Calculated properties

r2SCAN+rVV10 gives the tetragonal ordered Mg0.5Hg0.5Se (110) surface (#122) an E_surf of 0.45 J/m^2.
r2SCAN+rVV10 gives the (111) surface of AgCu2SbS4 (I-42m) an E_surf of 0.51 J/m^2.
r²SCAN predicts that the monoclinic Li3YMn2Zr2N6 (010) surface (#7) has an E_surf of 1.67 J/m^2.
r²SCAN gives the cubic Nb6WBi (211) surface (#210) an E_surf of 2.09 J/m^2.
r²SCAN gives the orthorhombic NaLi6La4V8O24 (11-1) surface (#25) an E_surf of 1.16 J/m^2.
r2SCAN+rVV10 predicts that the tetragonal BeCdSn2As4 (102) surface (#121) has an E_surf of 0.80 J/m^2.
r²SCAN predicts that the cubic Rb6BaI8 (311) surface (#225) has an E_surf of 0.17 J/m^2.
r²SCAN gives the hexagonal Th3Fe14Be (10-10) surface (#189) an E_surf of 1.92 J/m^2.